Calculated properties

formula, symmetry, system, functional, remark, result
2H-MoTe2 (P63/mmc) with Sn on 4.17% of the Mo sites (5.4×10²⁰ cm⁻³), -, "bulk layered crystal, periodic array of neutral dopants, at the undoped r2SCAN+rVV10 lattice, no spin-orbit coupling", LAK on r²SCAN+rVV10 geometries, not checked against measurements; the valence band edge is ill-defined, theoretical ⟨E⟩ − E_v of the majority-spin impurity band in the bandgap 0.73 eV; theoretical E_min − E_VBM for the majority-spin impurity band in the gap 0.55 eV; theoretical top of the majority-spin in-gap impurity band relative to the VBM 0.82 eV; proportion of majority-spin in-gap impurity band states occupied by electrons 0.0 %; Sn contribution to the majority-spin impurity band in the band gap 0.0 %; contribution from the neighbours of Sn to the impurity band in the band gap (majority spin) 2 %
aqueous reaction of OH⁻ and N(CH3)4⁺ with Si(NHSiH3)(NH2)2-NH2 (a model cluster for Si3N4) that breaks the Si–N bond, -, "explicit solvation by 3 extra waters, 1 molar etchant in preassociated form, associative channel", PBE0-D3(BJ)/SMD//B3LYP-D4, "this method missed its lab check; in ωB97M-V/SMD it lies below a neighboring minimum, so is no barrier from that side", G(TS2) − G(separated reactants) for H transfer at 25 °C 27.5 kJ mol⁻¹; Gibbs free energy of TS3 (Si-N bond cleavage) relative to the separated reactants at 25 °C 22.4 kJ mol⁻¹
"GaAs (110) surface, OH:Ga = 1:1 and H:As = 1:1 in the top layer, OH on Ga and H on As", -, "reaction O-H* + AlMe3 → O-AlMe2* + CH4 (first ligand exchange), lateral cell area of 1.35 nm²", transition-state theory on rev-vdW-DF2//r²SCAN+rVV10, r2SCAN+rVV10 missed its lab check on barriers, "common logarithm of the barrier-crossing frequency per free site, in s⁻¹, from the gas at 1 Torr and 300 °C 4.3; common logarithm of the barrier-crossing frequency per free site, in s⁻¹, from the gas at 1 Torr and 400 °C 3.5; log k (base 10, s⁻¹) referenced to the adsorbed state, T = 100 °C 4.2; log k (base 10, s⁻¹) referenced to the adsorbed state, T = 200 °C 6.1; log k (base 10, s⁻¹) referenced to the adsorbed state, T = 300 °C 7.4; log k (base 10, s⁻¹) referenced to the adsorbed state, T = 400 °C 8.2"
quartz (silicon dioxide), P3_221, "defect pair of the Si vacancy and Zr incorporated on the Si sublattice, most stable configuration of each charge state", hybrid DFT (HSE06), depends on the cell's size; energies and stresses disagree on it; not checked against measurements, "dε(0/-1)/dP, referenced to the VBM 5 meV/GPa; rate of change with pressure of E_C − E_T for the (0/-1) level 100 meV/GPa"
the gas-phase ligand exchange Co(CH2CHCH2)(CO)3 + SiCl4 → CoCl(CO)3 + SiCl3CH2CHCH2, -, -, PBE0-D3(BJ)//ωB97X-D3(BJ), not checked against measurements, enthalpy change from the isolated reactants to the transition state of step 2 of 2 on the S = 1 surface at 298 K 75.7 kJ mol⁻¹
amorphous InGaZnO_x (In/Ga/Zn molar ratio 3/2/1), -, "In atom (bonded to 5 O; 3.62 Å from the defect) at an O vacancy with one H 2.9 Å away (charge -1; as H on metal; the missing O was bonded to 1 In, 1 Ga and 2 Zn; the metals nearest to the vacant site are Ga at 1.7 Å, In at 1.9 Å, Zn at 2.2 Å, Zn at 2.3 Å and In at 3.6 Å)", DFT (r2SCAN), "not checked against measurements; a learned potential made the glass; it may ionize in a larger cell; metals trap two of the electrons, and in HSE06 such forms are almost never as stable as charge +1; without the cell's charged background, about 0.2 eV higher per unit of positive charge; with the core hole its sign may differ", "initial-state contribution to the In 1s binding energy shift from the average over In atoms in the defect-free film -0.04 eV; ΔE_B(In 1s, initial state) with respect to the same site in the defect-free cell 0.07 eV"
ZrI4_ads + H_ads → ZrI3_ads + HI_ads on the Al-terminated D023-ZrAl3(110) surface, -, -, harmonic transition-state theory on rev-vdW-DF2, "this method missed its lab check on barriers; the saddle is only one stage's, and another may be higher; DFT didn't follow the whole path", "log10 of the forward rate coefficient in s⁻¹ per surface site at 200 °C, for unit coverages of the reactants -9.5; log10 of the forward rate coefficient in s⁻¹ per surface site at 300 °C, for unit coverages of the reactants -5.5; log10 of the forward rate coefficient in s⁻¹ per surface site at 400 °C, for unit coverages of the reactants -2.7; 300 °C reverse rate constant per site at unit coverages, log10(k/s⁻¹) 10.0"
beta-Si3N4, P63/m, "Pt on Si's site, charge -2", DFT (r2SCAN), such values missed their lab check; the ground state's spin is unsure; the frozen core may make Si's shifts 10 to 20% too large, "initial-state Si 2p core-level binding energy shift relative to the pristine crystal for an atom 2.4 Å from the defect center -1.39 eV; initial-state Si 2p core-level binding energy shift relative to the pristine crystal for an atom 2.9 Å from the defect center -1.14 eV; initial-state Si 2p core-level binding energy shift relative to the pristine crystal for an atom 3.0 Å from the defect center -1.35 eV; initial-state Si 2p core-level binding-energy shift relative to the perfect crystal (single atom 3.1 Å from the defect center, lower value of the 2 inequivalent sites at that distance) -1.18 eV; Si 2p BE shift vs. defect-free bulk in the initial-state approximation (single atom 3.1 Å from the defect centre, higher-valued of 2 environments at this distance) -1.00 eV; initial-state Si 2p core-level binding-energy shift relative to the perfect crystal (single atom 3.3 Å from the defect center, lower value of the 2 inequivalent sites at that distance) -1.57 eV"
gas-phase protolysis Ru(acac)2(CO)2 + H2O2 → Ru(acac)(OOH)(CO)2 + Hacac, -, "Hacac: acetylacetone (enol), acac: acetylacetonate", PW6B95-D3(BJ)//ωB97X-D3(BJ), the same calculation in ωB97M-V missed its lab check on transition metals' reaction enthalpies, heat of reaction ΔH at 298 K 82.2 kJ mol⁻¹
Ti-for-Si substitution at the (211) twin boundary in C11b MoSi2, -, "solute at its minimum-energy site, area per solute 0.85 nm²", DFT (r2SCAN), -, r_min(Ti–Si) measured from the solute 2.61 Å; r_min(Ti–Mo) measured from the solute 2.68 Å; atoms-in-molecules (AIM) charge of the Ti solute atom 1.31 e; volume of the Voronoi polyhedron around the Ti solute 15.5 Å³
tungsten disulphide, P6_3/mmc, "2H, uniaxial tensile stress along [0001]", r²SCAN+rVV10, -, stored elastic energy at 1% elongation 0.2 meV/atom; stored elastic energy at 2.5% elongation 1.4 meV/atom; stored elastic energy at 5% elongation 5.0 meV/atom; stored elastic energy at 7.5% elongation 9.6 meV/atom; stored elastic energy at 8.8% elongation 12.1 meV/atom; stored elastic energy at 10% elongation 14.6 meV/atom
ordered Mg0.75Cd0.25Te, P-43m, "Ru interstitial defect, chemically ordered alloy", r²SCAN+rVV10, the spin is unsure; a lower state may be missing, "Ru site-projected magnetic moment inside the PAW augmentation sphere, defect charge -1 0.92 Bohr magnetons"
amorphous In-Zn-O with In:Zn = 5:1, -, "Zn atom (bonded to 4 O; 3.04 Å from the defect) at an O vacancy (charge 0; the missing O was bonded to 3 In; nearest metals In at 1.8 Å, In at 1.9 Å, In at 2.4 Å, Zn at 3.0 Å and In at 3.8 Å)", DFT (r2SCAN), such values missed their lab check; a learned potential made the glass, C_Q(⁶⁷Zn) -20.4 MHz; asymmetry η_Q of the quadrupole coupling tensor 0.47
(V_O + 2F) defect near the interface of amorphous HfO2 with a MoS2 monolayer, -, "z = 1.1 Å into amorphous HfO2, with z = 0 at interface 1", r²SCAN+rVV10, one site in one model; the defect moves or rebonds away from this site; includes a wider rearrangement of the stack; not checked against measurements, "binding energy against dissociation into 2 free F atoms (positive = bound), with charge 0 conserved 12.23 eV"
"pyridine adsorbed on Ge(111), with one H on each top Ge atom", -, "molecular adsorption, coverage 0.80 nm⁻²", ωB97M-V//r²SCAN+rVV10, not checked against measurements, ΔE_ads (negative means binding) -0.38 eV
SiH2CH3 on Co/Si-terminated CoSi(100) with preadsorbed Cp (1.9 nm⁻²), -, lateral cell area: 1.56 nm², optB88-vdW//rev-vdW-DF2, the same calculation in rev-vdW-DF2 missed its lab check on clean surfaces, "formation energy (gas-phase references: CH4, SiH4, H2) -0.95 eV"